| Formula | System | Theory | Remark | Core-level Zn 2p binding-energy shift (relative to its element's mean in the defect-free film) [eV] |
|---|---|---|---|---|
| low-density a-InGaZnO<sub>4</sub> model with ρ = 5.53 g·cm⁻³ | Zn atom (neighbours O at 1.84, 1.90 and 2.02 Å; nearest metal Zn at 2.88 Å; 2.37 Å from the defect) at an O vacancy (charge +2; the missing O was bonded to 1 In, 1 Ga and 1 Zn; nearest metals Zn at 2.4 Å, In at 2.5 Å, Ga at 2.7 Å, Zn at 3.0 Å and In at 3.2 Å) | r2SCAN ΔSCF | not checked against measurements; a learned potential made the glass; without the cell's charged background, about 0.2 eV higher per unit of positive charge | 1.13 |
| In-Ga-Zn oxide (amorphous, 2:2:1 metal atomic ratio) | Zn atom (neighbours O at 1.92, 1.98, 2.01 and 2.49 Å; H at 1.68 Å; nearest metal Ga at 2.87 Å; 1.68 Å from the defect) at interstitial H (charge -1; as H on metal; nearest metals Zn at 1.7 Å, Ga at 1.7 Å, Ga at 3.1 Å, Ga at 3.4 Å and Zn at 3.5 Å) | HSE06 ΔSCF on r2SCAN geometries | not checked against measurements; a learned potential made the glass; usually not the lowest form at this charge; without the cell's charged background, about 0.2 eV higher per unit of positive charge | -0.12 |